příbramite (copper antimony diselenide) was studied in r2SCAN+rVV10, an upper bound, where its polar well depth equals 0.0 meV/atom and its barrier height ΔE for switching the polarization from +P to −P equals 0.0 meV/atom.

RbNa2Nb3O9 (P3c1) was studied in r2SCAN+rVV10, an upper bound, where its polar well depth equals 9.1 meV/atom and its barrier height ΔE for switching the polarization from +P to −P equals 9.1 meV/atom.